Simulation summary

PET-OMAD-S (machine-learned potential) predicts that YZn2Al3 (P6/mmm) has a softest optical mode frequency at q = 0 (negative if unstable) of 96.36 cm-1.
r2SCAN+D3(BJ) gives beta-TeO3 (-4.5% biaxial strain in the (11-20) plane) a softest optical mode frequency at q = 0 (negative if unstable) of 220.9 cm-1, an ε∞ (isotropic average) of 4.368 and a n_avg (long-wavelength limit, mean over directions) of 2.090.